[optB88-vdW//rev-vdW-DF2] SiICH3(ads) → CH3(ads) + SiI(ads) on Si-terminated t-WSi2(112) (remark: the same calculation in rev-vdW-DF2 missed its lab check; the surface itself rearranges; a much lower path may exist): barrier height from the adsorbed reactant to the transition state = 1.36 eV